DFT results

pristine TiN(100), bis(ethylcyclopentadienyl)ruthenium adsorbed on a full inhibitor layer of ethanethiol (bound by EtSH → C2H5S* + ½ H2; 5.0 per nm²), less one molecule per cell,, 1.78 nm² cell
functional: transition-state theory on r2SCAN+rVV10
remark: not checked against measurements; with estimated vibrations
Arrhenius parameter Ea of molecular desorption at 250 °C: 0.86 eV
log10 of the pre-exponential factor for molecular desorption in s⁻¹ at 250 °C: 18.2
log10 of the molecular desorption rate constant in s⁻¹ at 150 °C: 8.0
log10 of the molecular desorption rate constant in s⁻¹ at 250 °C: 10.0
log10 of the molecular desorption rate constant in s⁻¹ at 350 °C: 11.3

a-SiO2 with a surface OH coverage of 4.1 per nm², bis(cyclopentadienyl)nickel adsorbed, 1.45 nm² cell
functional: transition-state theory on ωB97M-V//r2SCAN+rVV10
remark: not checked against measurements; one patch of a glass that a learned potential made; the slab has a lower form
Arrhenius parameter Ea of molecular desorption at 250 °C: 0.77 eV
log10 of the molecular desorption rate constant in s⁻¹ at 150 °C: 7.2
log10 of the molecular desorption rate constant in s⁻¹ at 250 °C: 8.9
log10 of the molecular desorption rate constant in s⁻¹ at 350 °C: 10.1
log10 of the molecular desorption rate constant in s⁻¹ at 450 °C: 10.9

W (110), bare, WOCl4 adsorbed on a full inhibitor layer of aniline (bound by aniline → C6H6N* + ½ H2; 2.7 per nm²), less one molecule per cell,, 1.48 nm² cell
functional: transition-state theory on r2SCAN+rVV10
remark: not checked against measurements; with estimated vibrations
Arrhenius parameter Ea of molecular desorption at 400 °C: 4.93 eV
log10 of the pre-exponential factor for molecular desorption in s⁻¹ at 400 °C: 17.7
log10 of the molecular desorption rate constant in s⁻¹ at 250 °C: -29.8
log10 of the molecular desorption rate constant in s⁻¹ at 400 °C: -19.2
log10 of the molecular desorption rate constant in s⁻¹ at 550 °C: -12.5

Ru (0001), bare, tricarbonyl(trimethylenemethane)ruthenium adsorbed on a full inhibitor layer of p-toluidine (bound by toluidine → C7H8N* + ½ H2; 1.9 per nm²), less one molecule per cell,, 1.57 nm² cell
functional: transition-state theory on optB88-vdW//r2SCAN+rVV10
remark: not checked against measurements; with estimated vibrations
Arrhenius parameter Ea of molecular desorption at 250 °C: 3.22 eV
log10 of the molecular desorption rate constant in s⁻¹ at 150 °C: -20.2
log10 of the molecular desorption rate constant in s⁻¹ at 250 °C: -12.9
log10 of the molecular desorption rate constant in s⁻¹ at 350 °C: -7.9

amorphous HfO2 bearing 6.7 fluorine atoms per square nanometer, bis(ethylcyclopentadienyl)ruthenium adsorbed on a full inhibitor layer of aniline (bound by aniline → aniline*; 3.3 per nm²), 1.19 nm² cell
functional: transition-state theory on optB88-vdW//r2SCAN+rVV10
remark: not checked against measurements; one patch of a glass that a learned potential made; the slab has a lower form; with estimated vibrations
Arrhenius parameter Ea of molecular desorption at 250 °C: 0.97 eV
log10 of the molecular desorption rate constant in s⁻¹ at 150 °C: 6.7
log10 of the molecular desorption rate constant in s⁻¹ at 250 °C: 8.9
log10 of the molecular desorption rate constant in s⁻¹ at 350 °C: 10.4

bare Mo(110), (1,3-cyclohexadiene)(p-cymene)ruthenium adsorbed, 1.12 nm² cell
functional: transition-state theory on optB88-vdW//r2SCAN+rVV10
remark: not checked against measurements; crowded by its periodic images; the adsorbed molecule has a nearly broken bond
Arrhenius parameter Ea of molecular desorption at 250 °C: 4.94 eV
log10 of the molecular desorption rate constant in s⁻¹ at 150 °C: -38.5
log10 of the molecular desorption rate constant in s⁻¹ at 250 °C: -27.3
log10 of the molecular desorption rate constant in s⁻¹ at 350 °C: -19.7
log10 of the molecular desorption rate constant in s⁻¹ at 450 °C: -14.2